{"formula": "RhPTe", "sg": "P213", "xc": "MGGAC", "theoretical lowest direct band-gap energy E_dir [eV]": 1.510}
{"formula": "ordered Sc0.5Ga0.5N", "sg": "P-3m1", "xc": "SCAN", "theoretical lowest direct band-gap energy E_dir [eV]": 1.370}